Simulation summary

lead at the Σ9 (221)[1-10] symmetric tilt grain boundary in fcc copper, solute on the roomiest Cu site, 0.77 nm² of boundary per solute atom | DFT (r2SCAN) (remark: this method missed its lab check) | segregation energy from a substitutional site in bulk Cu (negative if bound): -0.54 eV